At the r²SCAN on r²SCAN+rVV10 geometries level, a surface O atom (bonded to 2 Hf, and to C of the adsorbate; 0.1 Å above the adsorbate-free surface's top heavy atom; O-Hf 2.41 to 2.43 Å, O-adsorbate C 1.24 Å) beside reacted hexafluorobutadiene (split into C4F4 (on Hf and O) and 2 × F (on Hf)) on bare monoclinic HfO2(001) (coverage 0.95 per nm²) (remark: the surface is metastable, as it has a lower form; other products may be lower; less sure, as electrons probably drifted into a level that the hole pulls down) shows a Bader charge of O (with the core hole, counting its charge) of -0.75 e.
According to GGA-PBEsol, the band of the bend of GeH bonded to three Si (mixed with the bend of SiH bonded to four Si; 2 modes per cell) at the reacting site before the step H* + H* → H2(g) (at an adatom and the nearest rest atom (Si-H and Ge-H)) on otherwise clean Si(111)-2×2 with adatoms (1.5 nm² cell) has a harmonic wavenumber (intensity-weighted mean) of 550 cm-1.
According to HSE06 on r²SCAN geometries, an O atom (bonded to 3 In and 1 Zn; 3.81 Å from the defect) at interstitial H (charge +1; as a hydroxyl; nearest metals Zn at 2.4 Å, In at 2.6 Å, In at 2.8 Å, In at 2.8 Å and In at 3.4 Å) in amorphous indium zinc oxide with an atomic In:Zn ratio of 2:1 (remark: such values missed their lab check; a learned potential made the glass; includes a lasting rearrangement of the glass) has a quadrupole coupling C_Q of ¹⁷O of 1.77 MHz.
At the PBEsol ΔSCF on HSE06 geometries level, an O atom (bonded to 3 Al at 1.72 to 1.83 Å; 2.3 Å from the defect's centre; 2.6 Å into the amorphous Al2O3 from the interface) at an O vacancy (charge 0; 4.2 Å into the amorphous Al2O3 from the interface) in a stack of a-HfO<sub>2</sub> on a-Al<sub>2</sub>O<sub>3</sub> (remark: atoms' shifts narrowly missed their lab check; one small model of the interface) shows a core-level O 1s binding-energy shift (relative to the same atom without the defect) of 0.03 eV, an initial-state part of the O 1s shift (relative to the same atom without the defect) of 0.28 eV and a final-state (screening) part of the O 1s shift (relative to the same atom without the defect) of -0.25 eV.